{"compound": "P at the Σ9 (221)[1-10] symmetric tilt boundary in body-centred cubic Mo", "system": "with 1.12 solute atoms per square nanometre", "method": "DFT (r2SCAN)", "remark": "this method missed its lab check", "most negative segregation energy among the sites, from the most stable site in bulk Mo (negative = attractive) [eV]": -2.27}